A15 Mo3Sn (Pm-3n), (110) biaxial strain, ε = +1.6%; TM; density of states N(E) averaged over approximately E_F ± 0.2 eV 0.608 states/eV per atom; elastic strain energy 9.903 meV atom⁻¹; ⟨σ_∥⟩ (tension positive) 6.121 GPa